crystal; space group; system; functional; Voronoi spin population of the atom [electrons]
HfSiO4; I41/amd; Al on Si's site next to P on Si's site, charge +1, spin 1/2, about Cs symmetry, nucleus: Si with 4 O at 1.63 Å, 3.31 Å from the atom with the most spin; DD-PBE0 on HSE06 geometries; -0.001